First-principles data

WIr3 in Pm-3m | DFT (r2SCAN) | lattice parameter along the a axis: 3.877 angstrom | calculated density: 21.67 g cm⁻³ | nearest-neighbor distance averaged over all atoms: 2.742 angstrom | shortest nearest-neighbor distance: 2.742 angstrom
α-magnesium sesquicarbide, Pb incorporated on the Mg sublattice (PbMg), sublattice concentration 1/16 | DFT (r2SCAN) | lattice parameter along the a axis: 5.304 angstrom | unit-cell parameter b: 6.447 angstrom | c: 3.796 angstrom | ⟨d⟩ from the doped site to its 5 NNs: 2.594 angstrom | change in average atomic volume: 3.629 %
Mn3Co in Fm-3m, Cu substituting for Mn (next to 8 Mn), 1 in 24 | DFT (PBEsol) (remark: doubtful) | lattice parameter along the a axis: 5.626 angstrom | ⟨d⟩ from the doped site to its 8 NNs: 2.447 angstrom | change in average atomic volume: 0.764 %
intermetallic Pt$_2$CuGa in P4/mmm | DFT (r2SCAN) | lattice parameter along the a axis: 3.967 angstrom | c: 3.557 angstrom | calculated density: 15.53 g cm⁻³ | nearest-neighbor distance averaged over all atoms: 2.664 angstrom | average bond length from Ga to its 12 closest atoms: 2.711 angstrom
intermetallic Mo$_3$Al$_8$ in C2/m | DFT (r2SCAN) | lattice parameter along the a axis: 9.174 angstrom | unit-cell parameter b: 3.632 angstrom | c: 10.03 angstrom | lattice angle β of the conventional cell: 100.9 °
CrB-type manganese monoboride, Cr incorporated on the Mn sublattice (CrMn), sublattice concentration 1/12 | DFT (r2SCAN) | lattice parameter along the a axis: 2.970 angstrom | unit-cell parameter b: 7.660 angstrom | c: 2.944 angstrom | ⟨d⟩ from the doped site to its 7 NNs: 2.174 angstrom | change in average atomic volume: 0.400 %
yttrium fluoroselenide (YSeF) in P4/nmm | DFT (r2SCAN) | lattice parameter along the a axis: 3.874 angstrom | c: 7.078 angstrom
intermetallic Ta$_2$MoGa in P4/mmm, Al incorporated on the Ga sublattice (AlGa), sublattice concentration 1/8 | DFT (r2SCAN) | lattice parameter along the a axis: 3.340 angstrom | c: 5.937 angstrom | ⟨d⟩ from the doped site to its 14 NNs: 2.976 angstrom | change in average atomic volume: 0.163 %